First-principles data

amorphous SiO2 surface bearing 4.1 OH per square nanometre, etch step (*O)3Si(OH) + HF(g) → (*O)3SiF + H2O(g) (HF replacing OH), starting geometry around one Si atom: Si-O bonds of 1.60, 1.63, 1.64 and 1.64 Å, in a cell of 1.45 nm² | rev-vdW-DF2//r2SCAN+rVV10 (remark: not checked against measurements; one patch of a glass that a learned potential made; one site of one small amorphous model; the surface is metastable, as it has a lower form) | adsorption energy of the unreacted molecule (negative = exothermic) -0.56 eV